Simulation summary

BeCaBaSb$_2$ (Cmc2$_1$, no. 36) by GGA-PBEsol (remark: without LO-TO splitting) -> highest Γ-point phonon frequency 366 cm-1
ordered In$_{0.5}$Ga$_{0.5}$S$_{0.25}$Te$_{0.75}$ (P3m1, no. 156) by PET-OMAD-S+D3(BJ) (machine-learned potential) -> volume per atom 28.3 Å^3/atom
Zn$_2$Mg$_2$BeTe$_5$ (R3m, no. 160) by HSE06 hybrid DFT -> calculated bandgap 2.59 eV
BaAgZn2 (R-3m) by HISS+SOC -> volume per atom 26.5 Å^3/atom
LaBaNO (R3m, no. 160), (10-10) in-plane biaxial strain of +0.5% by GGA-PBEsol (remark: doubtful: a reported test of magnetic order or of stability may not show what is said of it) -> strain energy -0.262 meV/atom
PbBeS$_2$ (Pmc2$_1$, no. 26) by B1WC -> calculated direct gap E$_g$,dir 2.394 eV
ZrCa$_6$Se$_8$ (Fm-3m, no. 225) by PET-OMat-S+D3(BJ) (machine-learned potential) -> volume per atom 26.4 Å^3/atom
GaW$_2$P (P4mm, no. 99) by HSE06 hybrid DFT -> density of electronic states g(E) within roughly 0.2 eV on either side of the Fermi level 0.206 states/eV per atom, mean Fermi velocity ⟨v$_F$⟩ 3.942 10⁵ m/s, Voigt–Reuss–Hill shear modulus 149.5 GPa, Young's modulus (Voigt–Reuss–Hill average) 353.7 GPa, c$_{11}$ 376.1 GPa, c$_{12}$ 129.4 GPa